Simulation summary

| formula | space group | system | theory | remark | result |
|---|---|---|---|---|---|
| PdAg2(001) surface | Pnma, #62 | 13.6 Å film | hybrid DFT (HSE06) | - | calculated energy gap 0.0 eV |
| TlSn2Br5 | Fmmm, #69 | Sb_Sn center, 1 in 8 | PET-OMat-S (machine-learned potential) | - | substitution energy E_sub 1.6 eV |
| BeZnGe2As4 | I-42m, #121 | Se_As center, 1 in 16 | DFT (r2SCAN) | doubtful | substitution energy E_sub 0.0 eV |
| Nb4VC5 | C2/m, #12 | - | DFT (PBEsol) | - | compression modulus 313 GPa |
| TiTa4Nb5 | P4/mmm | - | DFT (r2SCAN) | - | volume 18 Å3/atom |
| IrBiTe | P2_13, #198 | - | DFT (LDA) | - | calculated minimum direct band gap 0.830 eV |
| TiTaPt2Al4 | Pmm2 | neutral C interstitial, 32-atom cell, from the pure elements | DFT (PBEsol) | - | defect formation energy 0.5 eV |
| NdN(110) surface | Fm-3m, #225 | 8.8 Å film | DFT (PBEsol) | - | work function φ 1.9 eV |
| Pd2CuSn4(10-11) surface | R-3m, #166 | 7.4 Å film | DFT (PBEsol) | - | surface energy per unit area 0.8 J m-2 |
| CdO | R3m, #160 | F_O center (site 1 of 3), 1 in 12 | DFT (LDA) | doubtful: it includes the strain energy of another functional's geometry | substitution energy E_sub -1.0 eV |
| Zr2InN(001) surface | Cmcm, #63 | 9.2 Å film | HSEsol | - | work function φ 3.5 eV |
| BaCu2HfSe4(001) surface | I222, #23 | 12.7 Å film | DFT (r2SCAN) | - | calculated minimum direct band gap 1.940 eV |
| GaGeSb | R-3m, #166 | Ga_Sb^{0} center, 24-atom cell | r2SCAN+SOC | - | average DOS within approximately ±0.4 eV of the Fermi level 0.198 states/eV per atom |
| perovskite CaTiO3 | Pnma, #62 | Bi_Ti center, 1 in 8 | DFT (LDA) | doubtful | net magnetic moment of the simulation cell (spin only) 0.005 μ_B; maximum spin magnetic moment on a single atom 0.000 μ_B |
| Zr3NiCu2Al3 | P31m, #157 | Cu_i^{0} center, 27-atom cell | hybrid DFT (HSE06) | - | average DOS within approximately ±0.4 eV of the Fermi level 0.382 states/eV per atom |
| Cs2As2P | Fmmm, #69 | - | vdW-DF3-opt1 | - | hole effective mass (harmonic mean over directions) 0.541 m_0 |